DFT results

## CaGa2PbO6 (R-3), at 3 GPa
GGA-PBEsol results
electron effective mass m*: 0.37 mₑ

## calcite-type ScBO3 (R-3c), +3.6% shear strain between [0001] and [1-100]
SCAN results
electron effective mass m*: 1.38 mₑ

## ordered GaTe0.25Se0.5S0.25 (P3m1, trigonal)
PBE+D3 results
electron effective mass m*: 0.11 mₑ

## PbH2GeO4 (I-42d), at 6 GPa
r2SCAN meta-GGA results
electron effective mass m*: 2.02 mₑ

## β-germanium nitride, uniaxially strained by +2% along [0001]
GGA-PBE results
electron effective mass m*: 0.22 mₑ

## As2 Mg4 O9 (P-3c1, trigonal), (0001) plane strained biaxially by -3.6%, remaining dimensions unchanged
GGA-PBE results
electron effective mass m*: 0.42 mₑ

## rutile germania
GGA-PBE results
electron effective mass m*: 0.21 mₑ

## Ag1 Rb5 Se3 (P-62m, hexagonal)
GGA-PBE results
electron effective mass m*: 0.26 mₑ

## B1 Ba2 Cl17 Zr6 (I4/m, tetragonal), (110) plane strained biaxially by +2.4%, remaining dimensions unchanged
GGA-PBEsol results
electron effective mass m*: 1.62 mₑ

## Bi1 Ca2 H1 (P-6m2, hexagonal), at a pressure of 6 GPa
DFT-LDA results
electron effective mass m*: 1.02 mₑ

## Al1 Ga1 In1 Sb3 (P1, triclinic), P1 configuration, 62% heteroatomic pairs
GGA-PBEsol results
remark: doubtful: the gap is so narrow that the bands may be inverted
electron effective mass m*: 0.02 mₑ

## YNbO4 (Cmmm)
vdW-DF-C09 results
electron effective mass m*: 0.83 mₑ